1. Si: the Si(001) surface with 2 P, 1 Si and 1 H added, structure ff542f: PBEsol E_rel (start = 0) -2.02 eV
2. HfO2: monoclinic HfO2 with 1 C and 2 N added, and 2 O removed, structure e86e50: PBEsol E_rel (start = 0) -3.02 eV